When a defect pair of a Ba substitutional on Hf and a Ba substitutional on Hf in monoclinic HfO₂ [P2₁/c, no. 14] (charge -1, spin 1/2, about C1 symmetry, nucleus: Hf with 7 O at 2.07 to 2.32 Å, 3.79 Å from the atom with the most spin) is calculated with PBEsol on HSE06 geometries (remark: this charge is never the stable one; the isotropic part lacks core polarization), the A_iso(¹⁷⁷Hf) is 9.29 MHz and the dipolar ¹⁷⁷Hf hyperfine coupling constant T (A∥ = a_iso + 2T) is 4.42 MHz.

When Zn on Hf's site in HfZrO4 [Pc] (polar orthorhombic phase, Hf and Zr in alternate (001) planes, charge -1, spin 1/2, about C1 symmetry, nucleus: Hf with 7 O at 2.03 to 2.27 Å, 4.69 Å from the atom with the most spin) is calculated with r²SCAN on HSE06 geometries (remark: this charge is never the stable one; the isotropic part lacks core polarization), the A_iso(¹⁷⁷Hf) is 3.23 MHz and the dipolar ¹⁷⁷Hf hyperfine coupling constant T (A∥ = a_iso + 2T) is 1.11 MHz.